Computed values

GGA-PBEsol run on Na2AgIn3S6(010) surface (space group #12), slab thickness = 17.0 Å finished: surface energy = 0.52 J/m2